Formula, Symmetry, Functional, Formation energy [eV per atom]
Mg2TiIr5B2, "P4/mbm, #127", r²SCAN, -0.66